First-principles data

We ran SOGGA on substitutional boron on the carbon site in Y2MnAuC (space group P4/mmm) (substituted fraction x = 1/6) (remark: doubtful: it includes the strain energy of another functional's geometry) and found that its energy of substitution is 1.3 eV.
When Au substituting for Cu in ZrCuSi2 (space group P4/nmm) (1 in 8) is calculated with PET-OMat-S (machine-learned potential), the energy of substitution is 0.3 eV.